{"compound": "diamond (carbon)", "system": "nearest-neighbor Ge_{C}–C_{i} pair, charge -1, Cs symmetry, atom: the defect's C, with 3 C as neighbours", "method": "r2SCAN", "remark": "the defect has a further local mode, which wasn't calculated", "on-site force constant (stiffest axis, with all other atoms held) [eV/Å²]": 96.0, "on-site force constant (middle axis, with all other atoms held) [eV/Å²]": 75.2, "on-site force constant (softest axis, with all other atoms held) [eV/Å²]": 14.4}
{"compound": "2H-tungsten(IV) selenide", "system": "nearest-neighbor O_{Se}–Vac_{Se} pair, 2H polytype, at the measured lattice, charge 0, C3v symmetry, atom: the defect's O, with 3 W as neighbours", "method": "r2SCAN", "on-site force constant (stiffest axis, with all other atoms held) [eV/Å²]": 17.9, "on-site force constant (middle axis, with all other atoms held) [eV/Å²]": 13.7, "on-site force constant (softest axis, with all other atoms held) [eV/Å²]": 13.7}
{"compound": "BN", "space_group": "F-43m", "system": "Si on B's site next to a vacancy of B, charge +1, Cs symmetry, atom: the defect's Si, with 4 N as neighbours", "method": "r2SCAN", "remark": "the ground state's spin is unsure", "on-site force constant (stiffest axis, with all other atoms held) [eV/Å²]": 51.9, "on-site force constant (middle axis, with all other atoms held) [eV/Å²]": 48.2, "on-site force constant (softest axis, with all other atoms held) [eV/Å²]": 40.6}
{"compound": "α-Al2O3", "space_group": "R-3c", "system": "C on O's site next to Si on Al's site, charge +2, C1 symmetry, atom: the defect's Si, with 5 O and 1 C as neighbours", "method": "r2SCAN", "on-site force constant (stiffest axis, with all other atoms held) [eV/Å²]": 38.3, "on-site force constant (middle axis, with all other atoms held) [eV/Å²]": 26.5, "on-site force constant (softest axis, with all other atoms held) [eV/Å²]": 21.4}
{"compound": "ordered Hf0.5Zr0.5O2", "space_group": "Pc", "system": "nearest-neighbor F_{O}–Si_{Hf} pair, polar orthorhombic phase, Hf and Zr in alternate (001) planes, charge +1, at a 3-fold site of O, C1 symmetry, atom: the defect's F, with 1 Hf and 1 Zr as neighbours", "method": "r2SCAN", "on-site force constant (stiffest axis, with all other atoms held) [eV/Å²]": 14.4, "on-site force constant (middle axis, with all other atoms held) [eV/Å²]": 6.48, "on-site force constant (softest axis, with all other atoms held) [eV/Å²]": 3.38}
{"compound": "zircon-type hafnium orthosilicate", "system": "nearest-neighbor Si_{Hf}–Vac_{O} pair, charge -2, C1 symmetry, atom: the defect's Si, with 3 O as neighbours", "method": "r2SCAN", "on-site force constant (stiffest axis, with all other atoms held) [eV/Å²]": 11.4, "on-site force constant (middle axis, with all other atoms held) [eV/Å²]": 9.50, "on-site force constant (softest axis, with all other atoms held) [eV/Å²]": 8.31}
{"compound": "zinc-blende gallium(III) phosphide", "system": "nearest-neighbor H_{i}–H_{i} pair, charge 0, D2d symmetry, atom: the other of the defect's two H, with 1 H as neighbours", "method": "r2SCAN", "on-site force constant (stiffest axis, with all other atoms held) [eV/Å²]": 32.1, "on-site force constant (middle axis, with all other atoms held) [eV/Å²]": 1.99, "on-site force constant (softest axis, with all other atoms held) [eV/Å²]": 0.61, "harmonic zero-point energy with H less that with D [meV]": 60}
{"compound": "wurtzite gallium(III) nitride", "space_group": "P6_3mc", "system": "nearest-neighbor Cd_{Ga}–F_{N} pair, charge +1, Cs symmetry, atom: the defect's F, with 3 Ga and 1 Cd as neighbours", "method": "r2SCAN", "on-site force constant (stiffest axis, with all other atoms held) [eV/Å²]": 5.74, "on-site force constant (middle axis, with all other atoms held) [eV/Å²]": 5.32, "on-site force constant (softest axis, with all other atoms held) [eV/Å²]": 4.45}
{"compound": "4H-carborundum", "space_group": "P6_3mc", "system": "nearest-neighbor As_{Si}–Mg_{Si} pair, 4H polytype, charge -1, C1 symmetry, atom: the defect's Mg, with 4 C as neighbours", "method": "r2SCAN", "remark": "the structure may be metastable in r2SCAN", "on-site force constant (stiffest axis, with all other atoms held) [eV/Å²]": 15.6, "on-site force constant (middle axis, with all other atoms held) [eV/Å²]": 14.6, "on-site force constant (softest axis, with all other atoms held) [eV/Å²]": 13.5}
{"compound": "zircon (ZrSiO4)", "system": "nearest-neighbor N_{O}–P_{Si} pair, charge -2, Cs symmetry, atom: the defect's N, with 1 P, 2 Zr and 2 O as neighbours", "method": "r2SCAN", "on-site force constant (stiffest axis, with all other atoms held) [eV/Å²]": 50.8, "on-site force constant (middle axis, with all other atoms held) [eV/Å²]": 20.8, "on-site force constant (softest axis, with all other atoms held) [eV/Å²]": 5.42}
{"compound": "wurtzite aluminium nitride", "space_group": "P6_3mc", "system": "nearest-neighbor B_{Al}–O_{N} pair, charge 0, Cs symmetry, atom: the defect's B, with 3 N as neighbours", "method": "r2SCAN", "on-site force constant (stiffest axis, with all other atoms held) [eV/Å²]": 19.9, "on-site force constant (middle axis, with all other atoms held) [eV/Å²]": 19.7, "on-site force constant (softest axis, with all other atoms held) [eV/Å²]": 13.4}
{"compound": "tetragonal germanium oxide", "system": "nearest-neighbor Vac_{O}–H_{i} pair, charge +1, C2v symmetry, atom: the defect's H, with 3 Ge as neighbours", "method": "r2SCAN", "remark": "the H fills the vacancy", "on-site force constant (stiffest axis, with all other atoms held) [eV/Å²]": 6.00, "on-site force constant (middle axis, with all other atoms held) [eV/Å²]": 3.24, "on-site force constant (softest axis, with all other atoms held) [eV/Å²]": 3.15, "harmonic zero-point energy with H less that with D [meV]": 56}